tetragonal germanium(IV) oxide, substitutional chromium on the germanium site, charge +1, spin 1/2, about D2h symmetry, nucleus: O with 3 Ge at 1.87 to 1.92 Å, 3.34 Å from the atom with the most spin, mean of 4 alike | HSE | ¹⁷O principal hyperfine coupling constant (smallest in magnitude): -0.28 MHz | intermediate-magnitude principal value of the ¹⁷O hyperfine tensor: -0.65 MHz | ¹⁷O A-tensor eigenvalue of largest magnitude: -1.07 MHz | core spin-polarisation contribution to A_iso(¹⁷O): -0.32 MHz
interstitial O in amorphous In2O3, at a site where it rests at charge 0 as a peroxide ion, with O bonded to In at 2.21 Å, In at 2.42 Å, and O bonded to In at 2.25 Å, In at 2.32 Å, In at 2.56 Å | HSE (remark: a learned potential made the glass; not checked against measurements, and a related check on crystals missed; the RPA puts such levels lower in energy; one site in one model) | E_c − ε(0/2−): 0.84 eV
hafnon (hafnium(IV) silicate), substitutional yttrium on the hafnium site adjacent to a silicon-on-hafnium antisite, charge -2, spin 1/2, about C1 symmetry, nucleus: Hf with 8 O at 2.03 to 2.31 Å, 3.45 Å from the atom with the most spin | PBEsol on HSE06 geometries (remark: the isotropic part lacks core polarization) | ¹⁷⁷Hf isotropic hyperfine parameter a_iso: -1.37 MHz | dipolar ¹⁷⁷Hf hyperfine coupling constant T (A∥ = a_iso + 2T): -0.06 MHz
amorphous 2:1:3 indium-gallium-zinc oxide, O atom (bonded to 4 Zn at 1.94 to 2.17 Å), sample 7, generated by quenching, no defect introduced | HSE06 on r2SCAN geometries (remark: such values missed their lab check; a learned potential made the glass) | nuclear quadrupole coupling constant C_Q of ¹⁷O: 3.59 MHz
amorphous Ga-Zn oxide (Ga:Zn = 1:1), Zn atom (with a share of the trapped electrons; neighbours O at 1.90, 2.03 and 2.11 Å; nearest metal Ga at 2.43 Å; 2.58 Å from the defect) at an O vacancy holding one H (charge -1; as H on metal; the missing O was bonded to 1 Ga and 3 Zn; nearest metals Zn at 1.7 Å, Zn at 1.9 Å, Ga at 2.2 Å, Zn at 2.6 Å and Ga at 3.2 Å) | r²SCAN (remark: not checked against measurements; a learned potential made the glass; metals trap two of the electrons; without the cell's charged background, about 0.2 eV higher per unit of positive charge; with the core hole its sign may differ) | initial-state ΔBE(Zn 1s) vs. the Zn mean in the defect-free film: 0.76 eV | initial-state Zn 1s core-level binding energy shift relative to the same atom in the defect-free structure: 0.71 eV
tetragonal rutile tin(IV) oxide, substitutional manganese on the tin site, charge 0, spin 3/2, about D2h symmetry | DD-PBE0 on HSE06 geometries | total spin population on the Mn atoms: 3.05 electrons | total spin population on the O atoms: -0.08 electrons | total spin population on the Sn atoms: 0.03 electrons
hafnium zirconate (space group Pc, #7), substitutional tungsten on the hafnium site adjacent to substitutional magnesium on the hafnium site, polar orthorhombic phase, Hf and Zr in alternate (001) planes, charge -1, spin 1/2, about C1 symmetry, nucleus: W with 7 O at 1.92 to 2.27 Å, part of the defect and with the most spin | r2SCAN on HSE06 geometries (remark: transition-metal guests' couplings missed their lab check; the orbital term is left out, and may be large; the isotropic part lacks core polarization; in a test radical the isotropic part was over 25% off the all-electron value) | b(¹⁸³W) (hyperfine tensor with A∥ = a + 2b): -31.0 MHz
3C-carborundum, substitutional calcium on the carbon site, q = +2, Ca relaxed off-site, no electron–phonon scattering | HSE06 (partly with r2SCAN force constants) + T-matrix and Boltzmann transport (remark: the same calculation in r2SCAN missed its lab check on dopants that give free carriers; the defect's scattering is probably a little low; may not be converged in the phonon mesh; from a small supercell, whose images affect the defect strongly) | defect concentration n_d that lowers κ_L by 10% at 300 K: 2e+18 cm^-3 | defect concentration n_d that lowers κ_L by 50% at 300 K: 3.6e+19 cm^-3
InGaZnO4 in the amorphous state, In atom (with a share of the trapped electrons; neighbours O at 2.14, 2.18, 2.30 and 2.32 Å; nearest metal Ga at 2.61 Å; 1.52 Å from the defect) at an O vacancy with one H 2.6 Å away (charge -1; as H on metal; the missing O was bonded to 1 In, 1 Ga and 1 Zn; the metals nearest to the vacant site are In at 1.5 Å, Ga at 1.6 Å, Ga at 2.6 Å, Ga at 3.5 Å and Ga at 3.6 Å) | HSE06 on r2SCAN geometries (remark: such values missed their lab check, which had only other elements; a learned potential made the glass; the structure isn't a minimum in HSE06; metals trap two of the electrons, and in HSE06 such forms are almost never as stable as charge +1) | ¹¹⁵In NMR quadrupolar coupling parameter C_Q: -292 MHz | EFG asymmetry parameter η: 0.53
dissociation of SiBr2N(CH3)2* into SiBrN(CH3)2* and Br* on the Si-terminated HfSi(210) surface (lattice parameters b < c < a) | RPBE//rev-vdW-DF2 (remark: not checked against measurements; a bond is so stretched that an adsorbate may be little more than its pieces) | reaction energy at infinite separation of the adsorbed species: -1.04 eV
beta-gallium sesquioxide (space group C2/m, #12), hydrogen interstitial adjacent to substitutional nitrogen on the oxygen site, O site in a shell of 3 Ga, mean radius 1.87 Å, charge states +2 and +1 with net moments of 0 μB and 1 μB respectively, the +1 state being metastable | HSE (remark: a lower electronic state was found; one charge is never the lowest (negative U); the pair isn't bound at some charges; the host also self-traps holes; from an extrapolated curve; such barriers missed their lab check, and real ones can be far lower) | Marcus barrier height for hole trapping at the defect with charge +1: 0.25 eV
gaseous Ru(EtCp)(dmpd), name: (2,4-dimethylpentadienyl)(ethylcyclopentadienyl)ruthenium (DER) | binary-encounter-Bethe (BEB) theory on Hartree-Fock orbitals with an ωB97M-V threshold (remark: not checked against measurements) | electron-impact TICS at 8 eV: 0.420 Å² | electron-impact TICS at 10 eV: 1.91 Å² | electron-impact TICS at 12 eV: 3.97 Å² | electron-impact TICS at 15 eV: 7.62 Å²
GaN(0001) with θ(Cl) = 3/4 ML, 1 ML being one per top Ga, one impact of a neutral 50 eV Ar atom, incident along the normal, on a line that passes 1.65 Å from Cl 1.8 Å above the top and 1.91 Å from Cl 1.8 Å above the top, slab at 0 K | r2SCAN molecular dynamics (remark: the total energy wasn't well conserved; one trajectory, not a mean) | maximum recoil energy of any N target atom: 5.47 eV | maximum recoil energy of any Ga target atom: 26.79 eV | maximum recoil energy of any Cl target atom: 5.09 eV
0.25 ML O(hcp)/Ru(0001)-(2×2), Si atom (in C8H20N2Si; bonded to 2 N, and to O and Ru of the surface) of reacted SiH2(NHtBu)2 (split into C8H20N2Si (on O and Ru) and 2 × H (on Ru)), adsorbed at a surface density of 0.57 × 10¹⁴ per cm² | r2SCAN on r2SCAN+rVV10 geometries (remark: other products may be lower) | ground-state QTAIM charge of Si: 2.70 e | Bader charge on Si in the core-hole state, including the charge of the hole: 2.30 e | Bader electrons gained by the adsorbate upon core-hole creation (overestimates the charge transfer): 1.13
V_Si near the Al2O3/4H-SiC(0001) interface, depth 5.9 Å in 4H-SiC from interface 1, Si-face (0001) 4H-SiC/Al2O3, 4-fold C-coordinated site | HSE (remark: one site in one model; this method missed its lab check) | (-2/-3) charge transition level above the a-Al2O3 VBM: 4.18 eV | E_c − E(-2/-3), amorphous Al2O3: 1.25 eV
amorphous Ga-Zn oxide (Ga:Zn = 2:1), Zn atom (bonded to 4 O; to 5 O without the defect; 3.17 Å from the defect) at interstitial H (charge +1; as a hydroxyl; nearest metals Zn at 2.4 Å, Ga at 2.4 Å, Ga at 2.5 Å, Zn at 2.6 Å and Ga at 2.7 Å) | r²SCAN (remark: not checked against measurements; a learned potential made the glass; without the cell's charged background, about 0.2 eV higher per unit of positive charge; with the core hole its sign may differ) | initial-state ΔBE(Zn 1s) vs. the Zn mean in the defect-free film: 0.38 eV | initial-state Zn 1s core-level binding energy shift relative to the same atom in the defect-free structure: 0.18 eV